Relaxed structures from a DFT study of SiHI2 adsorbed on Sc/Si-terminated ScSi(010) (axes c < a < b)

They can include metastable forms and reference structures, such as a clean host or a free molecule. Learned potentials proposed many of the starting structures, and made any amorphous part.

A slab (HI2Sc32Si33), relaxed in rev-vdW-DF2 with the first 32 atoms held:
68
Lattice="10.8048 0 0 -0.896 10.7675 0 0 0 25" pbc="T T F"
Sc 0.619 0.673 6
Sc 6.022 0.673 6
Sc 3.096 3.365 6
Sc 8.499 3.365 6
Sc 0.171 6.057 6
Sc 5.574 6.057 6
Sc 2.648 8.749 6
Sc 8.051 8.749 6
Si 3.321 0.673 6.562
Si 8.723 0.673 6.562
Si 0.395 3.365 6.562
Si 5.798 3.365 6.562
Si 2.873 6.057 6.562
Si 8.275 6.057 6.562
Si -0.053 8.749 6.562
Si 5.35 8.749 6.562
Si 4.559 2.019 8.182
Si 9.961 2.019 8.182
Si 1.634 4.711 8.182
Si 7.036 4.711 8.182
Si 4.111 7.403 8.182
Si 9.514 7.403 8.182
Si 1.186 10.095 8.182
Si 6.588 10.095 8.182
Sc 1.858 2.019 8.744
Sc 7.26 2.019 8.744
Sc 4.335 4.711 8.744
Sc 9.738 4.711 8.744
Sc 1.41 7.403 8.744
Sc 6.812 7.403 8.744
Sc 3.887 10.095 8.744
Sc 9.289 10.095 8.744
Sc 4.558 2.022 10.947
Sc 9.957 2.021 10.941
Sc 1.629 4.71 10.947
Sc 7.027 4.714 10.931
Sc 4.113 7.402 10.932
Sc 9.513 7.402 10.941
Sc 1.19 10.092 10.931
Sc 6.592 10.098 10.941
Si 1.857 2.02 11.496
Si 7.258 2.019 11.497
Si 4.327 4.71 11.499
Si 9.737 4.715 11.501
Si 1.407 7.4 11.514
Si 6.817 7.412 11.496
Si 3.893 10.095 11.505
Si 9.286 10.088 11.485
Si 0.625 0.637 13.056
Si 8.469 3.391 13.104
Si 2.663 8.744 13.137
Si 6.037 0.677 13.161
Si 3.088 3.375 13.165
Si 0.167 6.042 13.163
Si 5.568 6.062 13.154
Si 8.055 8.769 13.153
Sc 3.296 0.686 13.639
Sc 5.789 3.369 13.591
Sc 2.871 6.057 13.593
Sc 8.265 6.07 13.586
Sc 5.359 8.75 13.586
Sc 8.771 0.721 13.668
Sc 0.374 3.309 13.663
Sc -0.042 8.756 13.681
Si 1.926 0.804 15.994
I 10.178 2.025 16.186
I 0.089 9.126 16.607
H 2.087 1.196 17.455

A slab (HI2Sc32Si33), relaxed in rev-vdW-DF2 with the first 32 atoms held:
68
Lattice="10.8048 0 0 -0.896 10.7675 0 0 0 25" pbc="T T F"
Sc 0.619 0.673 6
Sc 6.022 0.673 6
Sc 3.096 3.365 6
Sc 8.499 3.365 6
Sc 0.171 6.057 6
Sc 5.574 6.057 6
Sc 2.648 8.749 6
Sc 8.051 8.749 6
Si 3.321 0.673 6.562
Si 8.723 0.673 6.562
Si 0.395 3.365 6.562
Si 5.798 3.365 6.562
Si 2.873 6.057 6.562
Si 8.275 6.057 6.562
Si -0.053 8.749 6.562
Si 5.35 8.749 6.562
Si 4.559 2.019 8.182
Si 9.961 2.019 8.182
Si 1.634 4.711 8.182
Si 7.036 4.711 8.182
Si 4.111 7.403 8.182
Si 9.514 7.403 8.182
Si 1.186 10.095 8.182
Si 6.588 10.095 8.182
Sc 1.858 2.019 8.744
Sc 7.26 2.019 8.744
Sc 4.335 4.711 8.744
Sc 9.738 4.711 8.744
Sc 1.41 7.403 8.744
Sc 6.812 7.403 8.744
Sc 3.887 10.095 8.744
Sc 9.289 10.095 8.744
Sc 4.565 1.975 10.945
Sc 1.593 4.716 10.946
Sc 7.03 4.691 10.931
Sc 4.092 7.394 10.93
Sc 9.537 7.42 10.92
Sc 6.599 10.116 10.922
Sc 9.961 2.047 10.961
Sc 1.208 10.1 10.959
Si 4.291 4.656 11.431
Si 1.85 2.016 11.497
Si 7.262 2.026 11.532
Si 9.706 4.731 11.542
Si 1.415 7.408 11.519
Si 6.844 7.433 11.451
Si 3.908 10.064 11.537
Si 9.305 10.118 11.503
Si 5.556 6.022 12.845
Si 3.086 3.359 13.035
Si 6.074 0.616 13.111
Si 0.132 6.107 13.108
Si 8.059 8.768 13.134
Si 0.643 0.708 13.183
Si 8.471 3.384 13.206
Si 2.659 8.728 13.186
Sc 8.738 0.677 13.611
Sc -0.056 8.769 13.605
Sc 3.395 0.718 13.742
Sc 8.174 6.104 13.683
Sc 5.373 8.608 13.692
Sc 5.696 3.355 13.823
Sc 0.437 3.456 13.751
Sc 2.906 5.989 13.808
Si 5.73 5.941 15.148
H 4.562 7.051 15.232
I 4.531 1.803 16.175
I 1.489 4.732 16.166

A slab (HI2Sc32Si33), relaxed in rev-vdW-DF2 with the first 32 atoms held:
68
Lattice="10.8048 0 0 -0.896 10.7675 0 0 0 25" pbc="T T F"
Sc 0.619 0.673 6
Sc 6.022 0.673 6
Sc 3.096 3.365 6
Sc 8.499 3.365 6
Sc 0.171 6.057 6
Sc 5.574 6.057 6
Sc 2.648 8.749 6
Sc 8.051 8.749 6
Si 3.321 0.673 6.562
Si 8.723 0.673 6.562
Si 0.395 3.365 6.562
Si 5.798 3.365 6.562
Si 2.873 6.057 6.562
Si 8.275 6.057 6.562
Si -0.053 8.749 6.562
Si 5.35 8.749 6.562
Si 4.559 2.019 8.182
Si 9.961 2.019 8.182
Si 1.634 4.711 8.182
Si 7.036 4.711 8.182
Si 4.111 7.403 8.182
Si 9.514 7.403 8.182
Si 1.186 10.095 8.182
Si 6.588 10.095 8.182
Sc 1.858 2.019 8.744
Sc 7.26 2.019 8.744
Sc 4.335 4.711 8.744
Sc 9.738 4.711 8.744
Sc 1.41 7.403 8.744
Sc 6.812 7.403 8.744
Sc 3.887 10.095 8.744
Sc 9.289 10.095 8.744
Sc 4.553 1.998 10.931
Sc 9.92 2.025 10.946
Sc 1.615 4.702 10.93
Sc 7.059 4.728 10.92
Sc 4.122 7.424 10.922
Sc 1.191 10.05 10.945
Sc 9.535 7.408 10.959
Sc 6.588 10.123 10.961
Si 1.814 1.964 11.431
Si 7.229 2.038 11.542
Si 4.367 4.741 11.451
Si 9.742 4.716 11.519
Si 1.43 7.372 11.537
Si 6.827 7.426 11.503
Si 3.888 10.101 11.532
Si 9.282 10.091 11.497
Si 3.078 3.329 12.846
Si 0.608 0.667 13.035
Si 8.46 3.415 13.108
Si 5.581 6.075 13.135
Si 2.7 8.691 13.111
Si 5.993 0.691 13.206
Si 0.181 6.036 13.185
Si 8.074 8.784 13.183
Sc 8.271 6.077 13.605
Sc 5.364 8.752 13.611
Sc 5.696 3.411 13.683
Sc 2.895 5.916 13.692
Sc 0.021 8.793 13.742
Sc 3.218 0.662 13.823
Sc 8.764 0.764 13.75
Sc 0.429 3.298 13.808
Si 3.253 3.246 15.15
H 2.089 4.359 15.232
I 9.814 2.036 16.166
I 1.157 9.878 16.175
